With r2SCAN0, we obtain for a neutral Mg self-interstitial (Mg_i) in SrMg2WN4 (#31) (32-atom cell) a calculated largest spacing between adjacent energy levels near the Fermi level of 2.284 eV and a calculated electronic gap between occupied and empty levels of 1.565 eV.
With r2SCAN, we obtain for V4C3(11-20) (#166) (5.8 Å film) a calculated band-gap energy of 0.00 eV.
Calculations on a (10-10) film of Hf6ZnSn2 (about 13 Å thick (on the ordered crystal's own axes), with In for the outermost Sn) with HSE06 (remark: doubtful: the average over energy may be far from the value at the Fermi level itself, and can even change the other way) yield a density of states within about 0.2 eV of the Fermi energy of 0.856 states/eV per atom.
With r2SCAN, we obtain for CsYSnCl6(11-20) (#149) (10.8 Å film) a calculated band-gap energy of 4.10 eV.
With MS-PBEl, we obtain for Sr4Ag(010) (#43) (11.3 Å film) a work function φ of 2.44 eV.
With r2SCAN+D3(BJ), we obtain for a neutral Cl vacancy in BrCl (Cmcm) (32-atom cell) a mean radial displacement of the defect's first coordination shell (positive outward) of -1.038 Å and a displacement d_max of the most displaced host atom of 1.937 Å.
With HISS, we obtain for the (100) surface of K2TlPO4 (Imm2) (5.7 Å film) a calculated band-gap energy of 4.11 eV.
Calculations on the (010) surface of CrPd2Au6 (C2/m) (7.9 Å film) with PBEsol (remark: not the ground state) yield a density of states within about 0.2 eV of the Fermi energy of 0.514 states/eV per atom, a spin polarisation of the electronic states near the Fermi level of 33.22 % and a largest atomic spin magnetic moment of 3.819 μB.